Computed values

V_Sr× in SrY3Zn4 [P4/mmm] (32-atom cell) was studied in DFT (LDA), where its density of states within about 0.4 eV of the Fermi energy equals 0.847 states/eV per atom. Nb12CuPb3 [Fm-3] was studied in hybrid DFT (HSE06), where its heat of formation equals 0.07 eV/atom. RhCu6Ag2 [Imm2] was studied in DFT-PBEsol, where its v_L (polycrystal) equals 4.795 km s⁻¹, its speed of sound (shear waves, polycrystal) equals 2.241 km s⁻¹ and its elastic Debye temperature θ_D equals 321.0 K. Within mBEEF, Ca_V in cubic spinel MgV2O4 (12.5% Ca) (remark: not the ground state; doubtful: the cells may differ in a second way, such as a distortion that only some of them made, so their differences needn't come from the stated change) is found to have a density of states within about 0.4 eV of the Fermi energy of 0.299 states/eV per atom. Sr2PdO4(010) [Pbam] (14.6 Å film) was studied in DFT (r2SCAN), where its conduction band minimum below the vacuum level equals 3.06 eV. Within SOGGA, Nb4Ni(010) [Fmmm] (6.4 Å film) is found to have a density of states within about 0.2 eV of the Fermi energy of 1.219 states/eV per atom. Within DFT (r2SCAN), Al3PAs2(100) [Cmc21] (11.9 Å film) is found to have a conduction band minimum below the vacuum level of 3.74 eV. Within hybrid DFT (HSE06), SrS3 [P-421m] is found to have a mean atomic volume of 22.5 A^3/atom.